Simulation summary

Task: estimate the DFT (PBEsol) result for the (11-20) surface of TiTaZnC [R3m] (9.2 Å film).
Answer: work function 3.30 eV

Q: What does BLYP give for the (10-10) surface of PdAu3Cu2In3 [P-62m, no. 189] (19.8-Å-thick slab)?
A: The work function is 4.30 eV.

Task: estimate the rev-vdW-DF2 result for the (11-20) surface of Ti2CSb [R-3m, no. 166] (6.4-Å-thick slab).
Answer: work function 4.00 eV

Task: estimate the DFT (r2SCAN) result for the (110) surface of NiAu4Zn3 [P4/mmm] (8.8 Å film).
Answer: work function 4.86 eV